DFT results

| crystal | system | theory | remark | log_10 k(100 °C) for barrier crossing by the adsorbed reactant (k in s⁻¹) | log_10 k(200 °C) for barrier crossing by the adsorbed reactant (k in s⁻¹) | log_10 k(300 °C) for barrier crossing by the adsorbed reactant (k in s⁻¹) | log_10 k(400 °C) for barrier crossing by the adsorbed reactant (k in s⁻¹) |
|---|---|---|---|---|---|---|---|
| (101) surface of α-cristobalite SiO2 with 4.9 Q³ silanols per nm² | reaction O-H* + InEt3 → O-InEt2* + C2H6 (first ligand exchange), lateral cell size 1.63 nm² | transition-state theory on HSE06-D3(BJ)//r²SCAN+rVV10 with a ωB97M-V cluster correction | r2SCAN+rVV10 missed its lab check on barriers | 4.3 | 6.0 | 7.2 | 8.0 |